Simulation summary

With r²SCAN, we obtain for Ca2LaYIr2Zn2 in C2 an average distance from La to its 7 nearest neighbors of 3.088 Å and an average distance from Y to its 7 nearest neighbors of 3.033 Å.